formula	system	method	remark	Ga 2p core-level binding energy shift relative to the Ga average in the defect-free film [eV]
a-InGaZnO4 model prepared by cooling at 3 K/ps	Ga atom (with a share of the trapped electrons; neighbours O at 1.85, 2.04 and 2.09 Å; nearest metal Zn at 2.61 Å; 1.56 Å from the defect) at an O vacancy holding one H (charge -1; as H on metal; the missing O was bonded to 2 Ga and 1 Zn; nearest metals Ga at 1.6 Å, Zn at 1.7 Å, Ga at 2.1 Å, Ga at 3.1 Å and Zn at 3.5 Å)	HSE06 ΔSCF on r2SCAN geometries	not checked against measurements; a learned potential made the glass; it may ionize in a larger cell; metals trap two of the electrons, and in HSE06 such forms are almost never as stable as charge +1; without the cell's charged background, about 0.2 eV higher per unit of positive charge	-0.60